Calculated properties

[GGA-PBE] Mo1 N2 W1 (P3m1), ε_biax = -3% in the (0001) plane: (0001) out-of-plane strain = 1.704 %
[GGA-PBEsol] AuAlTe2 (P3m1), -1.2% biaxial strain in the (0001) plane: (0001) out-of-plane strain = 0.965 %
[rev-vdW-DF2] Mo1 Ta1 Te4 (P-6m2), ε_biax = +1% in the (0001) plane: (0001) out-of-plane strain = -0.717 %
[GGA-PBE] Bi2 La1 Nd1 (R-3m), ε_biax = +3% in the (0001) plane: (0001) out-of-plane strain = -3.722 %
[PBE+D3(BJ)] S1 Sb2 Te2 (R3m), ε_biax = +1.5% in the (0001) plane: (0001) out-of-plane strain = -1.688 %
[DFT-LDA] B1 Li1 Se2 (P3m1), ε_biax = -1.5% in the (0001) plane: (0001) out-of-plane strain = 0.588 %
[GGA-PBEsol] N3 Nb1 Ti2 (P-3m1), ε_biax = +1.6% in the (0001) plane: (0001) out-of-plane strain = -1.328 %
[GGA-PBEsol] Al1 C6 Ta8 Zr1 (P-6m2), ε_biax = +0.8% in the (0001) plane: (0001) out-of-plane strain = -0.538 %
[GGA-PBEsol] As1 O6 Pb1 Sb1 (P312), ε_biax = +1.2% in the (0001) plane: (0001) out-of-plane strain = -1.242 %
[GGA-PBEsol] Be2 S3 Se2 Zn3 (R3m), ε_biax = -0.75% in the (0001) plane: (0001) out-of-plane strain = 0.397 %
[PBE+D3(BJ)] Ga2 S1 Se1 (P6_3mc), ε_biax = -0.75% in the (0001) plane: (0001) out-of-plane strain = 0.402 %
[r2SCAN+D3(BJ)] Nb4 S5 Se3 (P3m1), ε_biax = +3% in the (0001) plane: (0001) out-of-plane strain = -1.310 %
[GGA-PBE] Al1 Ga5 N5 P1 (P3m1), ε_biax = +3% in the (0001) plane: (0001) out-of-plane strain = -1.412 %
[GGA-PBEsol] Al1 C6 Ta8 Ti1 (P-6m2), ε_biax = +1.2% in the (0001) plane: (0001) out-of-plane strain = -0.797 %
[GGA-PBE] Mn2 Pb1 Sb1 (P-6m2), ε_biax = -1% in the (0001) plane: (0001) out-of-plane strain = 0.885 %
[GGA-PBEsol] Ba3 O9 Ru2 Zr1 (P6_3/mmc), ε_biax = -1.2% in the (0001) plane: (0001) out-of-plane strain = 0.858 %
[rVV10] O4 Ta1 W1 (P-6m2), ε_biax = +0.75% in the (0001) plane: (0001) out-of-plane strain = -0.396 %
[PBE+D3(BJ)] gamma-gallium selenide, ε_biax = -1.5% in the (0001) plane: (0001) out-of-plane strain = 0.909 %
[GGA-PBEsol] Sc2InGaO6 (R3), -2.25% biaxial strain in the (0001) plane: (0001) out-of-plane strain = 2.219 %
[PBE+D3(BJ)] 1T-SnSSe, ε_biax = -1% in the (0001) plane: (0001) out-of-plane strain = 0.925 %
[GGA-PBEsol] InAlN2 (P3m1), +0.5% biaxial strain in the (0001) plane: (0001) out-of-plane strain = -0.293 %
[GGA-PBE] Fe4 Hf1 Ta1 (P6_3mc), ε_biax = +1.5% in the (0001) plane: (0001) out-of-plane strain = -0.870 %
[rev-vdW-DF2] As2 Ge2 Te5 (P-3m1), ε_biax = +4.5% in the (0001) plane: (0001) out-of-plane strain = -4.755 %
[r2SCAN+D3(BJ)] Sn4S7Te (P3m1), -1.5% biaxial strain in the (0001) plane: (0001) out-of-plane strain = 0.938 %